Simulation summary

At the r²SCAN level, MnFe$_2$Co$_3$ (space group P4/mmm, tetragonal) ((110)-plane biaxial strain: -1.2%) shows an electronic DOS in a window of about ±0.2 eV centered on the Fermi energy of 0.176 states/eV per atom, a spin polarisation near the Fermi level of 64.92 %, a largest local magnetic moment (spin contribution) of 3.350 μ_B, an elastic strain energy of 4.722 meV/atom and an average in-plane stress (tensile positive) of -5.648 GPa.

According to PBEsol+SOC, LuRuSn (space group P4/nmm, tetragonal) (remark: doubtful: it includes the strain energy of another functional's geometry) has a heat of formation of -0.52 eV per atom.

At the PET-OMat-S (machine-learned potential) level, Pt$_8$Sn (space group I4/mmm, tetragonal) shows a B$_0$ of 221 GPa.

At the HSE12s level, C15 NbCo$_2$ (remark: without LO-TO splitting) shows a highest phonon wavenumber at q = 0 (without LO–TO splitting) of 427 cm⁻¹.

According to optB88-vdW, CsRb$_2$Ir$_3$Se$_6$ (space group Cm, monoclinic) (with the lattice vectors of CsRb$_2$Ir$_3$S$_6$) has a computed smallest direct gap of 1.149 eV.

According to HSE06, VGe$_2$ (space group Fddd, orthorhombic) has a volume per atom of 14.3 Å^3/atom.

At the HISS level, ScNi$_4$Cd (space group F$\bar{4}$3m, cubic) shows a volume per atom of 13.1 Å^3/atom.

According to r²SCAN, Fe$_2$Se$_3$ (space group R$\bar{3}$c, rhombohedral) has a heat of formation of -0.13 eV per atom.